First-principles data

crystal; symmetry; case; method; remark; formation energy [eV]
tetragonal TaRuPt2; P4/mmm; neutral O interstitial defect (O_i), 32-atom cell, μi = μi(pure element); hybrid DFT (HSE06); doubtful: it includes the strain energy of another functional's geometry; 1.1
Hf2GeSiO8; Cmmm; neutral O vacancy (next to 1 Ge, 1 Hf and 1 Si), 24-atom cell, from the pure elements; hybrid DFT (HSE06); doubtful: it includes the strain energy of another functional's geometry; 3.9
tetragonal HfTi2N3; P4/nmm; neutral Hf vacancy (V_Hf), 48-atom cell, μi = μi(pure element); DFT (r2SCAN); -; 2.2
MnGaAl; P42/mmc; neutral Ga vacancy, 24-atom cell, from the pure elements; mBEEF; doubtful: it includes the strain energy of another functional's geometry; 2.5
WPt6Ag; P4/mmm; neutral Pt vacancy (next to 8 Pt and 4 W), 32-atom cell, from the pure elements; DFT (PBEsol); -; 1.6
monoclinic ZrCu6Ga6; C2/m; neutral Cu antisite on the Ga site (Cu_Ga) (site 3 of 3), 26-atom cell, μi = μi(pure element); DFT (r2SCAN); -; 0.4
rhombohedral BaHf4S8; R-3m; neutral S vacancy (V_S) (site 1 of 2), 26-atom cell, μi = μi(pure element); PET-OMat-S (machine-learned potential); -; 3.9
tetragonal BaAu2O2; I41/amd; neutral Ba vacancy (V_Ba), 30-atom cell, μi = μi(pure element); DFT (PBEsol); -; 5.8